First-principles data

2H-WSe2 (P63/mmc), barium at the tungsten position by DFT-HSE06 => zero-phonon line (ZPL) for hole capture at q = -2 1.04 eV, Franck–Condon relaxation energy on hole trapping by the -2 charge state 0.05 eV, peak emission energy E_em for hole capture at charge -2 (if radiative) 0.98 eV, free-to-bound emission linewidth at 300 K (hole capture in charge state -2) 0.12 eV
the gas-phase dissociative electron attachment e⁻ + YOCl → YO⁻ + Cl by ωB97M-V//ωB97X-D3(BJ) (remark: not checked against measurements) => thermodynamic energy threshold E_thr at 0 K 3.47 eV
Nb5Pd4P4 (I4/m), r2SCAN-relaxed structure by DFT-PBEsol => areal ballistic conductance for transport normal to the (001) plane 0.352 ×10¹⁵ S/m², areal ballistic conductance for transport normal to the (100) plane 0.322 ×10¹⁵ S/m², areal ballistic conductance for transport normal to the (110) plane 0.323 ×10¹⁵ S/m², areal ballistic conductance for transport normal to the (101) plane 0.348 ×10¹⁵ S/m², areal ballistic conductance for transport normal to the (111) plane 0.342 ×10¹⁵ S/m²
L10 PdZn, orientation-averaged, single crystal, diffuse surface scattering (p = 0) by r²SCAN + SOC + a Boltzmann size-effect model (remark: not checked against measurements; its bulk resistivity comes from a calculation that missed its lab check) => line resistivity at 295 K (5 nm CD, aspect ratio 1) 28.8 uOhm cm, line resistivity at 295 K (10 nm CD, aspect ratio 1) 16.5 uOhm cm, line resistivity at 295 K (20 nm CD, aspect ratio 1) 10.3 uOhm cm, line resistivity at 295 K (50 nm CD, aspect ratio 1) 6.51 uOhm cm
ligand-exchange pathway from Al(CH3)2Cl + SiH2Cl2 to Al(CH3)Cl2 + SiH2ClCH3 in the gas phase by transition-state theory with Eckart tunneling on PW6B95-D3(BJ)//ωB97X-D3(BJ) (remark: not checked against measurements) => decadic logarithm of the reaction rate constant in cm³ per molecule per second at 100 °C in the high-pressure limit -25.0, decadic logarithm of the reaction rate constant in cm³ per molecule per second at 200 °C in the high-pressure limit -23.0, decadic logarithm of the reaction rate constant in cm³ per molecule per second at 300 °C in the high-pressure limit -21.6, decadic logarithm of the reaction rate constant in cm³ per molecule per second at 400 °C in the high-pressure limit -20.6
La3Pd5Si (Imma), r2SCAN structure, axes a < c < b by LAK => areal ballistic conductance for transport normal to the (111) plane 0.239 ×10¹⁵ S/m²
polar Pca2₁ phase of Hf0.5Zr0.5O2 with 6.25 cat.% Si, polar-phase (001) in-plane lattice, ε_∥ = +1%, this phase in its lowest-energy epitaxial orientation, single quasirandom Hf15Zr15Si2O64 supercell by DFT-PBEsol (remark: not checked against measurements) => energy relative to the monoclinic film 52.3 meV per formula unit
electron-induced dipolar dissociation of gaseous SiHClBr into H⁻ and SiClBr⁺ by PBE0-D3(BJ)//ωB97X-D3(BJ) (remark: not checked against measurements) => thermodynamic energy threshold E_thr at 0 K 10.76 eV
gas-phase reaction SnBr4 + H2O → SnBr3(OH) + HBr by transition-state theory on CCSD(T)//PBE0-D3(BJ) (remark: not checked against measurements; the barrier from the reactants' complex may be much higher) => base-10 logarithm of the per-molecule reaction rate in s⁻¹ at 200 °C and p(co-reactant) = 100 Pa -5.7, base-10 logarithm of the per-molecule reaction rate in s⁻¹ at 300 °C and p(co-reactant) = 100 Pa -4.1, base-10 logarithm of the per-molecule reaction rate in s⁻¹ at 400 °C and p(co-reactant) = 100 Pa -2.9
a-SiO2 with a surface OH coverage of 4.1 per nm², reaction [C2H3O2]* + MoCl5 → Cl* + [C2H3O2]MoCl4 at a full inhibitor layer of acetic acid (bound by AcOH + OH* → C2H3O2* + H2O; 3.4 per nm²), less one molecule per cell,, 1.45 nm² supercell by r²SCAN+rVV10 (remark: not checked against measurements; one patch of a glass that a learned potential made; the slab has a lower form) => ΔE, separated reactants → adsorbed products -0.85 eV, reaction energy to the fully separated products, referenced to the separated reactants -0.09 eV
reaction NH3* + F* → NH2* + HF* on Mo(110) precovered with 7.1 F per nm², surface cell area 1.12 nm² by rev-vdW-DF2 (remark: this method missed its lab check on clean surfaces' barriers; the layer rearranges into a higher form than its reference, and a lower one may exist; an adsorbed state may be short-lived) => reverse reaction barrier with respect to separately adsorbed products 0.19 eV
amorphous InGaZnO4, Zn atom (bonded to 4 O; 3.58 Å from the defect) at an O vacancy holding one H (charge +1; as H on metal; the missing O was bonded to 1 Ga and 2 Zn; nearest metals Ga at 1.7 Å, Zn at 2.2 Å, Zn at 2.3 Å, Ga at 3.2 Å and Ga at 3.4 Å) by HSE06 on r²SCAN geometries (remark: such values missed their lab check; a learned potential made the glass) => C_Q (e²qQ/h) of ⁶⁷Zn 31.6 MHz
amorphous oxide with a metal composition of In:Ga:Zn = 4:1:1, Zn atom (bonded to 4 O; 2.58 Å from the defect) at interstitial H (charge +1; as a hydroxyl; nearest metals In at 2.3 Å, In at 2.6 Å, Zn at 2.6 Å, In at 2.6 Å and In at 2.8 Å) by HSE06 on r²SCAN geometries (remark: such values missed their lab check; a learned potential made the glass) => C_Q (e²qQ/h) of ⁶⁷Zn -29.6 MHz
gas-phase dissociative ionization e⁻ + AlH2(OMe) → AlH(OMe) + H⁺ + 2 e⁻ by ωB97M-V//ωB97X-D3(BJ) (remark: not checked against measurements) => thermodynamic energy threshold E_thr at 0 K 17.10 eV
the gas-phase dissociative ionization e⁻ + SnMe3(OH) → SnMe2(OH) + CH3⁺ + 2 e⁻ by r²SCAN-D4//ωB97X-D3(BJ) (remark: not checked against measurements) => thermodynamic energy threshold E_thr at 0 K 12.77 eV
(2×1)-reconstructed Si0.5Ge0.5(100) with each dimer atom capped by one Cl, reaction SiH3Me → SiH2Me* + H* (SiH3Me = methylsilane), 1.22 nm² supercell by r²SCAN+rVV10 (remark: this method missed its lab check on barriers; one random arrangement of the alloy) => activation barrier relative to the adsorbed state 1.78 eV, E_TS − E(separated reactants) 1.58 eV
4H-SiC (P63mc), silicon-on-carbon antisite, at a cubic (k) C lattice site, total spin moment 1 μB in the +1 charge state and 0 μB in the 0 charge state by DFT-r2SCAN => generalized coordinate change ΔQ, charge states +1/0 0.56 amu^½ Å, largest atom displacement on changing charge state, +1/0 0.04 Å
gaseous PtCl(CO), name: carbonylchloroplatinum by ωB97X-D3(BJ) => energy of zero-point vibrations 0.258 eV, lowest harmonic vibrational wavenumber 83 cm^-1, highest harmonic vibrational frequency 2197 cm^-1
CH3F on Si-terminated tetragonal MoSi2(112) by rev-vdW-DF2 (remark: this method missed its lab check) => energy of adsorption (negative = exothermic) -0.22 eV, formation energy E_f with respect to gaseous CH4, HF and H2 0.89 eV
Ca/Hf co-doped zinc-blende Al0.67Sc0.33N (2.08% Ca and 2.08% Hf, as fractions of cation sites), σ = 0, single SQS configuration, Al30Sc16HfCaN48 by r²SCAN+rVV10 => effective coordination number of Hf 4.0, average bond length l_av of Hf 2.040 Å, effective coordination number of N 3.8, average bond length l_av of N 1.958 Å
amorphous In-Ga-Zn oxide (In:Ga:Zn = 3:1:2), O atom (bonded to 3 In and 1 Zn; 3.40 Å from the defect) at interstitial H (charge +1; as a hydroxyl; nearest metals In at 2.6 Å, In at 2.7 Å, In at 2.8 Å, Ga at 2.8 Å and In at 2.9 Å) by DFT-r2SCAN (remark: not checked against measurements; a learned potential made the glass; without the cell's charged background, about 0.2 eV higher per unit of positive charge; with the core hole its sign may differ) => O 1s binding energy shift in the initial-state approximation, relative to the O mean in the pristine film 0.06 eV, initial-state contribution to the O 1s binding energy shift, referenced to the same atom with no defect present 0.29 eV
W-on-Ga substitutional defect near the amorphous HfO2/amorphous InGa3Zn2O8 heterointerface, 1.5 Å from interface 1 on the amorphous InGa3Zn2O8 side by DFT-r2SCAN (remark: one site in one model; shallow levels aren't counted; includes a wider rearrangement of the stack) => thermodynamically stable charge state for all Fermi levels in the gap of amorphous InGa3Zn2O8 3 e
Rh (Fm-3m), unsupported (111) film with a thickness of 1.1 nm, made, thickness: 5 atomic layers, adsorbate: O (ordered, top side only), coverage: 8 atoms/nm² by RPBE on rescaled r²SCAN geometries (remark: functionals differ widely on its moments) => electronic density of states D(E_F) per atom of the conducting material 1.40 states/(eV atom)
W2C (P-31m), dissolved Ti, rich limits set by the pure elements or spontaneous vacancies, ignoring other compounds by PBEsol on r²SCAN geometries (remark: not checked against measurements) => equilibrium interstitial diffusion activation energy Q in the W-rich limit, measured from its lowest-energy site 7.41 eV, equilibrium interstitial diffusion activation energy Q in the C-rich limit, measured from its lowest-energy site 7.52 eV
H at an interstitial site in amorphous In-Zn oxide (In:Zn = 1:3 at. ratio), Δμ = 0 relative to ½H2, E_F = CBM, sample 2 with 153 atoms by DFT-HSE06 (remark: a learned potential made the glass; not checked against measurements) => ΔE_f of the most stable configuration among the sites, q = +1 -1.44 eV, defect formation energy at the lowest-energy site (q = -1, only the hydride counted for q = -1) 1.03 eV
normal In-O bond near the interface of a-HfO2 on a-InGaZn4O7, 0.7 Å into the amorphous InGaZn4O7 from interface 2, total charge 0, reaction: among the atoms of In-O + H2O, a step that breaks Zn-O, O-Hf, Hf-O, Hf-O and O-H and forms In-O, Zn-O, Hf-O and O-H by r²SCAN + transition-state theory with a kT/h prefactor (remark: one path at one site in one model; a more direct path may be much lower; not checked against measurements) => common logarithm of the forward rate coefficient in s⁻¹, with zero-point correction, at 125 °C 7.6, common logarithm of the forward rate coefficient in s⁻¹, with zero-point correction, at 400 °C 10.0, log10 k_r (s⁻¹, ZPE-corrected, T = 125 °C) 7.6, log10 k_r (s⁻¹, ZPE-corrected, T = 400 °C) 10.0
gaseous VO(OiPr)2⁻, triplet, anion of: diisopropoxooxovanadium by ωB97X-D3(BJ) => shortest V–O bond length (central atom to ligand) 1.628 Å, longest center-to-ligand V–O distance 1.909 Å, smallest ∠(O–V–O) 114 °, widest O–V–O angle 123 °
an isolated pair of neutral S and Pt atoms, lowest electronic state found, relative to the separate atoms by scalar-relativistic ωB97M-V (remark: not checked against measurements; lacks spin-orbit coupling, which matters here) => energy relative to the separated atoms at R = 1.6 Å 1.948 eV, energy relative to the separated atoms at R = 1.8 Å -2.774 eV, energy relative to the separated atoms at R = 2 Å -3.950 eV
TiSi2 (Cmcm), jump of one host Si atom into a neighboring Si vacancy, 2.51 Å jump with fractional vector 0.5, 0, 0.5, from the 4c Si site whose nearest neighbor is Si at 2.51 Å to an equivalent one by RPBE (remark: not checked against measurements) => migration barrier 0.53 eV
adsorbed CH2 on CoSi(100) (mixed Co/Si termination, SiCl precoverage 9.4 nm⁻²), surface cell area 1.17 nm² by optB88-vdW//rev-vdW-DF2 (remark: the same calculation in rev-vdW-DF2 missed its lab check on clean surfaces; the layer rearranges into a higher form than its reference, and a lower one may exist) => ΔE_f [CH4(g)/H2(g) reference] 1.40 eV, coverage-induced change in adsorption energy from the clean surface (positive if weaker) 0.57 eV
the reaction CH2NH* → CH2N* + H* on Si-terminated NbSi2(10-12) by harmonic transition-state theory on optB88-vdW//rev-vdW-DF2 (remark: the same calculation in rev-vdW-DF2 missed its lab check on barriers; the surface itself rearranges) => log10 of the forward rate constant in s⁻¹ at 200 °C 5.9, log10 of the forward rate constant in s⁻¹ at 300 °C 7.2, log10 of the forward rate constant in s⁻¹ at 400 °C 8.1, log10 k_b (s⁻¹ per site, unit coverages) at 300 °C 1.8, log10 of the reaction probability per incident gas molecule at 300 °C 0.0
surface reaction CH3CHC(a) → CH2CHC(a) + H(a) on the N termination of ε-TaN(10-11) by harmonic transition-state theory on rev-vdW-DF2 (remark: this method missed its lab check on barriers) => log10 of the forward rate constant in s⁻¹ at 200 °C 5.9, log10 of the forward rate constant in s⁻¹ at 300 °C 7.0, log10 of the forward rate constant in s⁻¹ at 400 °C 7.8, log10 k_b (s⁻¹ per site, unit coverages) at 300 °C 0.7